Within PET-OMAD-S (machine-learned potential), the (11-20) ordered Ga0.5Al0.5P surface [#166] (9.6 Å thick film) is found to have a surface energy of 0.99 J/m².

Within N12-SX, the (110) Sn2Au3Mg8 surface [#65] (7.6 Å thick film) (remark: doubtful: it includes the strain energy of another functional's geometry) is found to have a surface energy of 0.67 J/m².

Within PBEsol, the (110) AlRh8 surface [#139] (22.7 Å thick film) is found to have a surface energy of 2.63 J/m².

Within HSE06, the (001) Cs2Po5 surface [#12] (10.6 Å thick film) (remark: doubtful: it includes the strain energy of another functional's geometry) is found to have a surface energy of 0.13 J/m².

The (10-10) surface of Ti6In2N [P-3m1] (5.1 Å film) was studied in PBEsol, where its surface energy equals 1.76 J/m².

Within PET-OMAD-S (machine-learned potential), the (11-20) surface of KIrSe2 [R-3m] (11.6 Å film) is found to have a surface energy of 0.88 J/m².

The (001) surface of Ba2In2O5 [C2/m] (17.8 Å film) was studied in r²SCAN+D3(BJ)-ATM, where its surface energy equals 1.18 J/m².

Within r²SCAN+SOC, the (001) surface of PtGaS [P21] (8.4 Å film) (remark: doubtful: it includes the strain energy of another functional's geometry) is found to have a surface energy of 0.70 J/m².

Within HSE06, the (110) Bi4Rh surface [#125] (6.6 Å thick film) (remark: doubtful: it includes the strain energy of another functional's geometry) is found to have a surface energy of 0.44 J/m².

Within r2SCAN, the (001) surface of PtCu8 [I4/mmm] (3.6 Å film) is found to have a surface energy of 1.77 J/m².

Within r²SCAN+rVV10, the (100) surface of Pb3Sn2SSe4 [I4/mmm] (6.4 Å film) is found to have a surface energy of 0.65 J/m².

Within PBEsol, the (101) RuNb8 surface [#139] (6.1 Å thick film) is found to have a surface energy of 2.86 J/m².

Within CHGNet 0.3.0 (machine-learned potential), the (11-20) Mg2CaAsSb surface [#156] (6.7 Å thick film) is found to have a surface energy of 0.38 J/m².

Within r2SCAN, the (010) ZrGe surface [#63] (20.1 Å thick film) is found to have a surface energy of 1.48 J/m².

Within r²SCAN+SOC, the (100) ZrHf2N surface [#65] (9.6 Å thick film) is found to have a surface energy of 1.89 J/m².

Within PBEsol, the (001) surface of In3Te [Pnma] (16.1 Å film) is found to have a surface energy of 0.31 J/m².